DFT results

gas-phase reaction AlH3 → AlH + H2; PBE0-D3(BJ) (remark: not checked against measurements); enthalpy of reaction at 298 K 128.7 kJ mol⁻¹; entropy of reaction at 298 K and 1 bar 111 J/(mol K)
cubic Y2O3 (space group Ia-3), interstitial C, in the growth that favours it most, with chemical potentials relative to the elements of 0 eV for C; r2SCAN with HSE06 band edges (remark: a lower state may be missing; an unsure finite-size correction; not checked against measurements); formation energy at the VBM for charge state +4 -5.84 eV
amorphous Al2O3 with 7.2×10¹⁴ OH/cm², reaction [C4H10N]* + MoO2Cl2 → Cl* + [C4H10N]MoO2Cl* at a full inhibitor layer of butylamine (bound by BuNH2 + OH* → C4H10N* + H2O; 3.6 per nm²), less one molecule per cell,, cell footprint 1.11 nm²; rev-vdW-DF2//r2SCAN+rVV10 (remark: not checked against measurements; an unconfirmed saddle; one patch of a glass that a learned potential made; other bonds change too; the slab has a lower form); ETS − E(separated reactants) 0.14 eV; activation barrier relative to the adsorbed state 1.20 eV
bare Ru(0001), 1-hexene adsorbed, 1.01 nm² cell, gas at 10 Pa; transition-state theory on rev-vdW-DF2//r2SCAN+rVV10 (remark: this method missed its lab check on desorption); log10 of the equilibrium site occupancy (fraction of sites) by the intact molecule at 250 °C, neglecting reactions 0.0